Computed values

ordered In₀.₂₅Al₀.₇₅Bi (space group No. 156)
functional: rev-vdW-DF2
heat of formation: 0.06 eV atom⁻¹

GaAl₅N₅P (space group No. 156)
functional: vdW-DF-cx
density of states within about 0.4 eV of the Fermi energy: 0.085 states/eV per atom

ReGa (space group No. 198)
functional: PET-OMat-S (machine-learned potential)
V/N: 15.0 A^3/atom

LaYPt₂ (space group No. 38)
functional: PET-MAD-S 1.6 (machine-learned potential)
V/N: 23.6 A^3/atom

alpha-Zr (space group P63/mmc)
functional: BLYP
density of states within about 0.4 eV of the Fermi energy: 1.294 states/eV per atom

CaMg₂Al₂N₄ (space group No. 8)
functional: PET-MAD-S 1.6 (machine-learned potential)
heat of formation: -1.30 eV atom⁻¹

TaC₂ (space group No. 191)
functional: DFT-PBEsol
V/N: 8.9 A^3/atom

NaCaSeCl (space group No. 160), on the lattice of NaSrSeCl
functional: DFT-PBEsol
calculated E_g^dir: 2.618 eV